First-principles data

Calculations on SnAgY2 (space group P4/mmm, no. 123) with HSE06 hybrid DFT yield a bulk modulus K of 66 GPa. Calculations on WPtSrO6 (space group P312, no. 149) with PET-OMAD-S (machine-learned potential) yield a bulk modulus K of 103 GPa. Calculations on WTi2C2Si (space group P63mc, no. 186) with DFT (PBEsol) yield a bulk modulus K of 229 GPa. With DFT (PBEsol), we obtain for Al5ScY4 (space group P4/mmm, no. 123) a bulk modulus K of 69 GPa. Calculations on MgMo2Au3 (space group P4/mmm) with SevenNet-l3i5 (machine-learned potential) yield a bulk modulus K of 148 GPa. Calculations on barium indate (space group C2/m, no. 12) with PET-OMAD-S (machine-learned potential) yield a bulk modulus K of 74 GPa. With PET-MAD-S 1.6 (machine-learned potential), we obtain for GaPtLaMg2 (space group I4mm, no. 107) a bulk modulus K of 72 GPa. With DFT (PBEsol), we obtain for Sn2Cd2CaSr (space group P3m1, no. 156) a bulk modulus K of 46 GPa. With MACE-MPA-0 (machine-learned potential), we obtain for MgNiRuZr (space group F-43m, no. 216) a bulk modulus K of 133 GPa. With PET-OMAD-S (machine-learned potential), we obtain for Al2Ga5InSb8 (space group R3m, no. 160) a bulk modulus K of 47 GPa. With PET-MAD-S 1.6 (machine-learned potential), we obtain for CGeSi3 (space group R3m, no. 160) a bulk modulus K of 109 GPa. With HISS, we obtain for CuLaO2 (space group P63/mmc, no. 194) a bulk modulus K of 112 GPa. In experiments on CuLaO2 (delafossite, R-3m), the bulk modulus is 154 GPa (powder, 298 K, 3rd-order Birch-Murnaghan fit, high-pressure XRD). Calculations on Hf2AgCu (space group P4/mmm) with DFT (PBEsol) yield a bulk modulus K of 127 GPa. Calculations on MoNbAs2 (space group P3m1, no. 156) with DFT (PBEsol) yield a bulk modulus K of 186 GPa. With DFT (PBEsol), we obtain for PtTiSi (space group P63mc, no. 186) a bulk modulus K of 177 GPa. With GFN1-xTB (tight binding), we obtain for Ga4InP5 (space group R3m, no. 160) a bulk modulus K of 71 GPa. With DFT (PBEsol), we obtain for ZnMgBaSe3 (space group Cmcm, no. 63) a bulk modulus K of 43 GPa. With PET-OMAD-S (machine-learned potential), we obtain for AlIn4P4As (space group I-4m2, no. 119) a bulk modulus K of 66 GPa. Calculations on TaNiCuZn (space group F-43m) with DFT (PBEsol) yield a bulk modulus K of 196 GPa. With DFT (PBEsol), we obtain for Ta8Zr3Nb (space group C2/m) a bulk modulus K of 159 GPa. Calculations on PdCaTe (space group P-6m2, no. 187) with DFT (PBEsol) yield a bulk modulus K of 66 GPa. Calculations on GaZn2PN4 (space group I-4, no. 82) with DFT-LDA yield a bulk modulus K of 207 GPa. Calculations on Ra2LaAsO6 (space group Fm-3m) with DFT (PBEsol) yield a bulk modulus K of 136 GPa. Calculations on Ga3BN2P2 (space group P3m1, no. 156) with MACE-MPA-0 (machine-learned potential) yield a bulk modulus K of 80 GPa.